At the DFT-PBEsol level, Ir3Co4 in R-3m shows an E_f of 0.1 eV/atom.

At the hybrid DFT (HSE06) level, the (001) surface of Ti3W in Cmcm, orthorhombic (6.6 Å thin film) shows an electron work function of 4.4 eV.